Computed values

## tetragonal InB3As2Sb2 [#115], fixed InB3P2Sb2 cell
DFT-HSE06 results
remark: without LO-TO splitting
highest phonon wavenumber at q = 0 (without LO–TO splitting): 675 cm⁻¹

## orthorhombic SrCaO2 [#62]
DFT-r2SCAN results
average volume per atom: 15.8 Å3/atom

## tetragonal CuInSiS4 [#82], (001)-plane biaxial strain: -1%
r²SCAN+D4 results
frequency of the lowest Γ-point optical mode (negative values denote imaginary frequencies): 85.80 cm⁻¹
relative permittivity εr (electronic contribution, averaged over directions): 6.242
directionally averaged long-wavelength refractive index: 2.498

## monoclinic SnGeSi [#12], (100)-plane biaxial strain: -0.8%
PET-OMAD-S (machine-learned potential) results
energy relative to the unstrained structure: 1.160 meV/atom
average of the two in-plane principal stresses (tension taken as positive): -0.931 GPa